When the (001) surface of CaTm2Se4 in Pnma is calculated with r2SCAN meta-GGA (remark: 4f levels left out), the VBM depth below vacuum is 5.95 eV.
We ran r2SCAN meta-GGA on a (110) slab of TiSn2O4 in P42/mbc and found that its VBM depth below vacuum is 4.96 eV.
When a (116) slab of In2AlAs3 in I-4m2 is calculated with r2SCAN meta-GGA, the VBM depth below vacuum is 5.29 eV.
We ran r2SCAN+rVV10 on the (100) surface of CaPo in Fm-3m and found that its VBM depth below vacuum is 4.67 eV.
When a (0001) slab of BaTa2V2O11 in R-3m is calculated with r2SCAN+U, the VBM depth below vacuum is 5.61 eV.
When a (10-10) slab of wurtzite HgTe is calculated with r2SCAN+rVV10, the VBM depth below vacuum is 5.05 eV. Experimentally, HgTe (F-43m) has an ionisation energy of 5.5 eV (photoelectric threshold).
We ran r2SCAN meta-GGA on a (010) slab of Gd3AlTa12O36 in Cm and found that its VBM depth below vacuum is 6.50 eV.
When the (111) surface of Ca4SnN4 in P-1 is calculated with r2SCAN meta-GGA, the VBM depth below vacuum is 3.55 eV.
We ran r2SCAN meta-GGA on the (130) surface of Sr2CdAs2 in Cmc21 and found that its VBM depth below vacuum is 3.46 eV.
When a (101) slab of TlZnPO4 in P21 is calculated with r2SCAN meta-GGA, the VBM depth below vacuum is 6.22 eV.
When a (010) slab of ZnInGeAs3 in Cm is calculated with r2SCAN meta-GGA, the VBM depth below vacuum is 5.09 eV.
When a (010) slab of PbB4O7 in Pmn21 is calculated with r2SCAN meta-GGA, the VBM depth below vacuum is 6.88 eV.